Calculations on a loss peak (mostly the O-H stretch of hydrogen-bonded OH bonded to Ta) in the infrared difference spectrum (after less before, reacting groups only, field normal to the surface, 20 cm-1 line width) of the step Ta-O-H* + HfCl4 → Ta-O-HfCl3* + HCl (earlier: TaCl5 binds at O-H and loses Cl as HCl, then H2O replaces the grafted group's Cl with OH, releasing HCl (four times)) on α-cristobalite SiO2(101) with 4.9 single silanols per nm² (1.6 nm² cell) with r2SCAN+rVV10 (remark: such values missed their lab check in r2SCAN+rVV10; the product may have lower forms) yield a harmonic vibrational frequency of 3464 cm-1.